We ran Slack's formula on r²SCAN+U's elastic constants on CaCu2V2O8 (P21/c) and found that its lattice thermal conductivity at 300 K by Slack's formula is 0.9 W/(m K).

When ZnSc2Se4 (#227) is calculated with Slack's formula on r²SCAN's elastic constants, the lattice thermal conductivity at 300 K by Slack's formula is 2.49 W/(m K).

When ordered InSb0.75P0.25 (#215) is calculated with Slack's formula on r²SCAN+rVV10's elastic constants, the lattice thermal conductivity at 300 K by Slack's formula is 3.0 W/(m K).

We ran Slack's formula on r²SCAN's elastic constants on scheelite-type NaTcO4 (#88) and found that its lattice thermal conductivity at 300 K by Slack's formula is 1.27 W/(m K).